Simulation summary

Q: What does hybrid DFT (HSE06) give for CoCuAl2 (Fm-3m)?
A: The DOS within ~0.2 eV of EF is 0.377 states/eV per atom, the average electron speed at the Fermi level is 7.528 10⁵ m/s, the shear modulus (VRH average) is 66.91 GPa, the Young's modulus (Voigt–Reuss–Hill average) is 176.2 GPa, the C11 is 198.1 GPa and the C12 is 141.7 GPa.

Q: What does LAK give for Ag7Cu (Fm-3m) (on the lattice of Pt7Cu)?
A: The DOS within ~0.2 eV of EF is 0.254 states/eV per atom.